Computed values

| Formula | Space group | System | Theory | Remark | Result |
|---|---|---|---|---|---|
| ZnMgK2STe2 | Cm | - | r2SCAN | doubtful | hole effective mass (harmonic mean over directions) 0.578 m_e |
| MgSbAs | Pna21 | - | PBEsol | doubtful | static dielectric constant 12.8 |
| AlGaNAs | P3m1 | - | PBEsol | - | E_f -0.37 eV atom⁻¹ |
| SO3 | P21/c | +3% biaxial strain in the (010) plane | rVV10 | without LO-TO splitting | highest-frequency Γ mode without LO–TO splitting 1426 cm⁻¹ |
| MoN | P63/mmc | -1.2% biaxial strain in the (11-20) plane | PBEsol | - | min. optical phonon freq. at Γ (imag. as negative) 119.2 cm⁻¹ |
| L12 Pd3Pt | - | -3% (001) biaxial strain, out-of-plane dimension fixed | EAM (force field) | - | min. optical phonon freq. at Γ (imag. as negative) 135.9 cm⁻¹ |
| TiPdSn | P63/mmc | - | HSE06 | - | computed electronic band gap 0.00 eV |
| CsBaIrH6 | F-43m | - | rev-vdW-DF2 | - | average electron effective mass 1.06 m_e |